DFT results

formula; symmetry; case; theory; remark; a_iso(⁶⁷Zn) [MHz]; ⁶⁷Zn anisotropic hyperfine constant b (A∥ = a + 2b) [MHz]
wurtzite ZnO; -; Pd at the Zn position, charge 0, spin 1, about Cs symmetry, nucleus: Zn with 4 O at 1.97 to 1.98 Å, 3.2 Å from the atom with the most spin; DD-PBE0 on HSE06 geometries; the isotropic part lacks core polarization; -2.14; -0.19
InGaZnO4; P2/m; W on Ga's site, Ga and Zn ordered in rows, charge +1, spin 1, about Cs symmetry, nucleus: Zn with 4 O at 1.95 to 2.03 Å, 3.24 Å from the atom with the most spin, mean of 2 alike; DD-PBE0 on HSE06 geometries; the isotropic part lacks core polarization; 6.82; 0.18